Simulation summary

Formula  System  Functional  Remark  Result
gaseous ZnF2  name: zinc difluoride  r2SCAN-D4//ωB97X-D3(BJ)  this method's mean absolute error is over its lab check's limit  vertical ionization energy 12.83 eV
gaseous SnFBr2  name: dibromofluorotin  CCSD(T)//ωB97X-D3(BJ)  not checked against measurements  vertical ionization energy 9.49 eV; adiabatic ionization energy 8.65 eV; vertical electron affinity 3.40 eV; adiabatic electron affinity 4.09 eV; anion vertical detachment energy 4.50 eV
gaseous Ir(NMe2)2  name: bis(dimethylamido)iridium  r2SCAN-D4//ωB97X-D3(BJ)  not checked against measurements  vertical ionization energy 7.12 eV; vertical electron affinity 0.86 eV; adiabatic electron affinity 0.96 eV; anion vertical detachment energy 0.91 eV
gaseous AsS  name: arsenic monosulfide  B2GP-PLYP-D3(BJ)//ωB97X-D3(BJ)  not checked against measurements  vertical ionization energy 7.79 eV; adiabatic ionization energy 7.80 eV; vertical electron affinity 1.38 eV; adiabatic electron affinity 1.58 eV